First-principles data

formula  space group  system  method  remark  result
ScAl3N4  R3m  -1.5% biaxial strain in the (11-20) plane  GGA-PBEsol  -  m<sub>h</sub>* (harmonic average over directions) 1.056 mₑ; strain energy per atom 6.188 meV atom⁻¹; ⟨σ<sub>∥</sub>⟩ (tension positive) -5.662 GPa
monoclinic Al<sub>5</sub>GaPBi<sub>2</sub>Sb<sub>3</sub>  Cm  -  SevenNet-0 (machine-learned potential)  without LO-TO splitting  top zone-centre optical mode 359 1/cm